Computed values

crystal  symmetry  theory  remark  magnetic moment [μB/atom]
AgVI₃  R3̄, #148  r2SCAN+rVV10  -  0.60
C₅H₂N₃Cl  Pmm2, #25  r2SCAN+D4  -  0.00
LiMnSi₂O₆  C2/c, #15  DFT (r2SCAN)  -  0.00
Y₃Mn₅Ni₁₀  P6mm, #183  r2SCAN+rVV10  -  0.36
Rb₃AlF₆  C2/m, #12  DFT (r2SCAN)  -  0.00
Y3O3ICl2  C2/m  r2SCAN+rVV10  -  0.00
LiMn₂CrO₆  R3, #146  r2SCAN+U  -  0.90
Tl2HgI4  Ama2  r2SCAN+rVV10  -  0.00
Hg₃Tc₂O₈  P1̄, #2  r2SCAN+rVV10  -  0.00
SrYbSn  Pnma  DFT (PBE)  -  0.00
Sr3Ag2AuBi3  P63/mmc  DFT (r2SCAN)  -  0.00
Th₃U₂Pd₂Pt₁₃  C2/m, #12  r2SCAN+rVV10  the magnetic order is undecided  0.24
MnNiP  F4̄3m, #216  DFT (r2SCAN)  -  1.33
CsBiOF₂  C2/m, #12  DFT (r2SCAN)  -  0.00
Cs3Au5Te4  C2/m  r2SCAN+rVV10  -  0.00
HfFeH₈  I4̄m2, #119  DFT (PBE)  -  0.00
Sc₂TiBeC₄  Immm, #71  DFT (r2SCAN)  -  0.00
Sr₂CoTi₂O₇  C2/c, #15  r2SCAN+U  -  0.25
Cs₂Se₂  Pbam, #55  r2SCAN+rVV10  -  0.00
Cs₃CoO₃(O₂)  C2/m, #12  r2SCAN+U  -  0.00
W₃Cr₃B₂C  P6̄2m, #189  DFT (PBE)  -  0.00
Mg₄CdS₅  C2/m, #12  HSEsol  -  0.00
CuSi₂O₅  Cmc2₁, #36  r2SCAN+D4  the magnetic order is undecided  0.00
La₃MnON₄  I4/mcm, #140  DFT (PBE)  -  0.00
Li₂ThTeO₆  P2₁, #4  DFT (r2SCAN)  -  0.00
SrOsPtB₂  Fdd2, #43  DFT (PBE)  -  0.00
TlLuTe₂  R3̄m, #166  DFT (PBE)  -  0.00
KOsO₃F₃  R3, #146  r2SCAN+rVV10  -  0.00
Li₅B₆C₆  P3̄1m, #162  DFT (PBE)  -  0.00
Gd2Ga3Ge  P-6m2  DFT (r2SCAN)  -  0.00
sulvanite-type Cu₃VSe₄  -  DFT (PBE)  -  0.00
RbPt₂S₃  P3̄m1, #164  DFT (r2SCAN)  -  0.00